HSE06 predicts that titanium(IV) oxide [I-42d, tetragonal] has a calculated bandgap of 5.14 eV. In experiments on TiO2 (anatase, I41/amd), the band gap is 3.2 eV (bulk).

r²SCAN predicts that Ba4CaGe [R-3m, rhombohedral] has a calculated bandgap of 0.00 eV.

r²SCAN gives Cr4Cu3MnO12 [Im-3, cubic] a calculated bandgap of 0.00 eV.

HSEsol gives Bi8Br18Sr21 [Fm-3m, cubic] a calculated bandgap of 1.83 eV.

HSEsol predicts that LiGaSiSe4 [I-4] has a calculated bandgap of 3.69 eV.

r²SCAN gives CrNiSi2 [Pnnm] a calculated bandgap of 0.00 eV.

HSE06 predicts that α-Fe2O3 [R-3c] has a calculated bandgap of 3.42 eV. When Fe2O3 (R-3c) is measured, the band gap is 2.2 eV (hematite).

an optimally tuned hybrid with spin-orbit coupling predicts that CuLiTe [P4/nmm, tetragonal] has a calculated bandgap of 2.09 eV.

HSE06 predicts that CrMoN2 [Pmn21, orthorhombic] has a calculated bandgap of 0.24 eV.

r²SCAN predicts that LuFeSi2 [Cmcm] has a calculated bandgap of 0.00 eV.

r²SCAN gives Nd2PbPd [Pmn21, orthorhombic] (remark: 4f levels left out) a calculated bandgap of 0.00 eV.

HSE06 gives fcc terbium(III) hydride (remark: 4f levels left out) a calculated bandgap of 0.00 eV.